Computed values

LAK on r2SCAN geometries gives an H atom (of a hydroxyl; nearest O at 0.974 and 1.96 Å; its O has Ga at 2.00 Å (which has 5 O), In at 2.16 Å (5 O)) at interstitial H (charge -1; as a hydroxyl; nearest metals Ga at 2.5 Å, Ga at 2.7 Å, In at 2.7 Å, Ga at 3.3 Å and Zn at 3.3 Å) in low-density amorphous InGaZnO4 (5.24 g/cm³) (remark: such values missed their lab check, which had only other elements; a learned potential made the glass; metals trap two of the electrons, and in HSE06 such forms are almost never as stable as charge +1; includes a lasting rearrangement of the glass) a ²H QCC (C_Q) of 0.265 MHz and a quadrupolar asymmetry of 0.07. r2SCAN predicts that the (Ge_Ga + O_N) complex in wurtzite gallium mononitride (charge 0, Cs symmetry, atom: the defect's O, with 3 Ga as neighbours) has a largest principal self-force constant with all other atoms frozen of 20.9 eV/Å², a middle eigenvalue of the on-site force-constant matrix with all other atoms held fixed of 20.4 eV/Å² and a self-force constant along the softest principal axis with the rest of the lattice frozen of 6.31 eV/Å². PBE0-D3(BJ)//ωB97X-D3(BJ) gives the gas-phase dissociative ionization e⁻ + Ir(acac)(C2H4) → Ir(C2H4) + acac⁺ (rearranged) + 2 e⁻ (acac: acetylacetonato) (remark: not checked against measurements) a thermochemical threshold Eth(0 K) of 12.06 eV. LAK gives hexagonal ZrBe5 (No. 191) (structure optimized with r2SCAN) an average Fermi velocity of 5.23 ×10⁵ m/s. rev-vdW-DF2 gives MoH(NH2)Cp2 adsorbed on Mo/N-terminated β-Mo2N(001) (remark: some starts fell apart, so it may be short-lived) a d(Mo–H) in the adsorbate of 1.83 Å and a d(Mo–N) in the adsorbate of 2.17 Å. rev-vdW-DF2//r2SCAN+rVV10 gives the reaction [C6H6N]* + Hf(OtBu)4 → OtBu* + [C6H6N]Hf(OtBu)3 (Hf(OtBu)4 = tetrakis(tert-butoxo)hafnium) at a full inhibitor layer of aniline (bound by aniline + OH* → C6H6N* + H2O; 4.2 per nm²), less one molecule per cell, on amorphous HfO2 with 6.7 OH per nm² (1.19 nm² cell) (remark: not checked against measurements; an unconfirmed saddle; one patch of a glass that a learned potential made) a transition-state energy relative to the separated reactants of 1.16 eV. rev-vdW-DF2 predicts that H atom transfer from adsorbed SiHF3 to the Si-terminated C54-TiSi2(111) surface, leaving SiF3* (remark: DFT didn't follow the whole path) has a Si-H bond length in the transition state (breaking bond) of 1.69 Å, a magnitude of the TS imaginary frequency with the slab atoms held fixed of 34 cm⁻¹, a q_ads(TS), net Bader charge of -0.55 e and a zero-point vibrational energy correction to the forward reaction barrier of -0.05 eV. r2SCAN+rVV10 gives atomic H adsorbed on amorphous Si3N4 with 4.3 F and 4.3 NH per nm² (areal density of adsorbates: 0.86 nm⁻²) (remark: one small patch, and a learned potential made the glass; the surface is metastable, as it has a lower form) a shortest H-N bond length between adsorbate and surface of 1.02 Å. PBEsol on r2SCAN+rVV10 geometries predicts that a free-standing (010) film of 6 cation layers cut from polar orthorhombic (Pca21) ZrO2 (polar axis c, with 1 HCl taken up on each face per 27 Å² cell) (remark: not checked against measurements) has a surface energy per unit area (mean of both faces, relative to the crystal and free HCl at 0 K) of 0.57 J m-2, a relative energy (references: bulk monoclinic P21/c and free HCl, 0 K) of 211.7 meV per cation, an energy of the parent bulk crystal relative to the bulk monoclinic (P21/c) phase of 52.3 meV per cation and a ΔE_ads per HCl vs. the bare slab (exothermic if negative) of -1.904 eV. rev-vdW-DF2 gives the band of the bend of OH bonded to Mo and Zn (the higher in wavenumber of 2 such; one mode per cell) at the reacting site after the step O-H* + MoO2Cl2 → O-MoO2Cl* + HCl on hydroxylated wurtzite ZnO(0001), with 5.6 bridging OH per nm² (1.1 nm² cell) (remark: not checked against measurements; the slab has an unscreened polarization field; the product may have lower forms) an IR intensity per cell with the field normal to the surface of 13 km/mol. r2SCAN predicts that Ga on In's site in bixbyite In2O3 (Ia-3) (S6-symmetric In site, charge +2) (remark: rough, as an atom is too loosely held to be harmonic) has a radial force constant kr between Ga and each of its 2 nearest O neighbours of 9.9 eV/Å², a Ga–O stretching force constant for the 3rd nearest O atom of 11.0 eV/Å², a spring constant along the line from gallium to the 4th closest oxygen atom of 0.6 eV/Å², a spring constant along the line from gallium to the 5th closest oxygen atom of 0.4 eV/Å² and a spring constant along the line from gallium to the 6th closest oxygen atom of 0.6 eV/Å². HSE06 at r2SCAN's lattice gives P on C's site in 4H-SiC (P63mc) (4H polytype, charge +1, C3v symmetry, atom: the defect's P, with 4 Si as neighbours) a highest single-atom vibrational wavenumber with all other atoms frozen of 487 cm⁻¹. optB88-vdW//rev-vdW-DF2 gives CH3OH(a) → CH3(a) + OH(a) on the ruthenium (10-11) surface (remark: the same calculation in rev-vdW-DF2 missed its lab check) a barrier height from the adsorbed reactant to the transition state of 1.38 eV and a transition-state energy relative to the gas-phase reactant of 0.52 eV. PBE0-D3(BJ)//ωB97X-D3(BJ) gives the gas-phase dissociative electron attachment e⁻ + MoO(OEt) → Mo(OEt) + O⁻ (remark: not checked against measurements) a thermochemical threshold Eth(0 K) of 5.14 eV. r2SCAN predicts that an extra Ni atom in amorphous Al2O3 (charge +1, mean over cells' lowest sites) (remark: a learned potential made the glass) has a net Bader charge of Ni of 0.64 e and a total spin moment of the cell of 1 μB. HSE06 on r2SCAN geometries gives an O atom (bonded to 2 Ga and 1 Zn; 2.69 Å from the defect) at interstitial H (charge -1; as H on metal; nearest metals Ga at 1.5 Å, Zn at 2.5 Å, In at 2.5 Å, Ga at 3.0 Å and Zn at 3.4 Å) in In-Ga-Zn oxide (amorphous, 1:3:2 metal atomic ratio) (remark: such values missed their lab check; a learned potential made the glass; usually not the lowest form at this charge) a ¹⁷O quadrupolar coupling constant C_Q of 3.55 MHz. HISS predicts that a Si dangling bond (backed by two O and one Ge) with added OH near the interface of SiO2 on Ge(001) (z = 1.1 Å into amorphous SiO2, with z = 0 at interface 2) (remark: one site in one model; the site was built around H, so may be tight; a lower structure may be missing; not checked against measurements) has a passivation reaction energy (negative if exothermic) exchanging atoms with O2 molecules and H2 molecules (Fermi level at mid-gap of Ge) of -4.54 eV and a ΔE_pass (from H2O, 1/2 H2 released, EF at Ge midgap, negative if exothermic) of -1.78 eV. PBEsol predicts that Si-substituted Pca2₁ ZrO2, 6.25% of cation sites (Zr30Si2O64 SQS (one configuration), (111) film, in-plane strain 0% biaxial, single domain, long axis labelled 1, polarization axis labelled 3 with its sense taken from the fluorite parent) (remark: not checked against measurements) has an elastic constant C44 of 72 GPa, an elastic constant C55 of 36 GPa and an elastic constant C66 of 86 GPa. RPBE//rev-vdW-DF2 gives atomic H coadsorbed with 14.3 preadsorbed O atoms per nm² on Mo(110) (lateral cell area: 1.12 nm²) (remark: the same calculation in rev-vdW-DF2 missed its lab check on clean surfaces; the layer rearranges into a higher form than its reference, and a lower one may exist; an adsorbed atom has sunk below the surface; the search may have missed a lower arrangement of the layer) a formation energy referenced to gas-phase H2 of 1.52 eV and a coverage-induced change in adsorption energy from the clean surface (positive if weaker) of 2.10 eV. r2SCAN-D4//ωB97X-D3(BJ) gives the gas-phase dissociation Ir(EtCp) → Ir + EtCp (remark: not checked against measurements; includes a large, rough spin-orbit shift) a dissociation energy at 0 K of 3.07 eV. r2SCAN+rVV10 gives single Re atom on freestanding pristine monolayer 1H-MoS2 (initial adsorption site, periodic layer of 81 atoms per supercell) an E_HOMO − E_vac (atom side) of -5.19 eV and an ε_LUMO relative to E_vac on the atom's side of -4.51 eV. LDA predicts that the P21/c monoclinic phase of HfO2 with Ca dopants at 3.12% of cation sites and charge-neutralizing O vacancies at 1.56% of sites (+2% biaxial strain relative to the polar phase's (111) plane, lowest-energy orientation for this phase, one Hf31CaO63 SQS cell) (remark: not checked against measurements) has a computed band gap (counting any defect levels) of 3.59 eV. ωB97M-V//ωB97X-D3(BJ) predicts that the gas-phase dissociation IrCp(CO)2⁻ → Ir(CO)2⁻ + Cp (remark: not checked against measurements; far from the other functionals) has a D(0 K) of 2.47 eV. binary-encounter-Bethe (BEB) theory on Hartree-Fock orbitals with an ωB97M-V threshold gives gaseous TaOCl3 (name: trichlorooxotantalum) (remark: not checked against measurements; Hartree-Fock's electronic state may differ from DFT's) a total electron impact ionisation cross-section at 100 eV of 13.2 Å², a total electron impact ionisation cross-section at 200 eV of 10.6 Å², a total electron impact ionisation cross-section at 500 eV of 6.30 Å² and a total electron impact ionisation cross-section at 1000 eV of 3.83 Å².